First-principles data

| Formula | Symmetry | System | Theory | DOS near E_F (about ±0.2 eV) [states/eV per atom] |
|---|---|---|---|---|
| Zr2AuC (zirconium gold carbide) | Cmcm, orthorhombic | (100)-oriented surface, 4.9 Å film | PBEsol | 0.736 |
| LiSrZnF6 (lithium strontium zinc fluoride) | P312, trigonal | (11-20)-oriented surface, 7.7 Å film | HSE12s | 0.629 |